Calculations on polar orthorhombic Hf0.5Zr0.5O2 (space group 29) with cation-site Al at 12.5% and compensating O vacancies on 3.12% of the O sublattice (cell and ions relaxed to zero stress, single Hf14Zr14Al4O62 SQS cell) with r2SCAN+rVV10 (remark: the polar phase is strongly distorted; a more distorted form of the stress-free polar phase is lower) yield a mean net Bader charge of Al of 2.59 e, a mean net Bader charge of Hf of 2.72 e, a mean net Bader charge of Zr of 2.68 e and a mean net Bader charge of O of -1.39 e. Calculations on the NiI(a) → Ni(a) + I(a) dissociation step on the Ni(111) facet with optB88-vdW//rev-vdW-DF2 (remark: this method puts whole depositions too far uphill) yield a ΔE_rxn (species adsorbed separately) of 0.05 eV. With scalar-relativistic r2SCAN, we obtain for an isolated neutral He–Mg atom pair (lowest electronic state found, positive when Mg carries the partial positive charge) a net electric dipole at a pair distance of 3.25 Å of -0.31 D. Calculations on the reaction Si-H + H2 → Si-H + H2 of one molecule with one Si-H bond in a-Si:H with 10 at.% H (H12Si108 model) (at one 1.5 Å bond picked for a low product, with the attacked Si bonded to 1 H and 3 Si, and the leaving H to 1 Si, with the molecule beside it, before it reacts) with r2SCAN+rVV10 (remark: a learned potential made the glass) yield a distance of the departing hydrogen atom from the attacked silicon atom of 1.50 Å, a Si–H attack distance (target atom to the attacking atom of the molecule) of 3.86 Å, a distance between the attacking H of the molecule and the transferred H of 0.75 Å and a distance of the transferred hydrogen atom from the leaving hydrogen atom of 2.55 Å.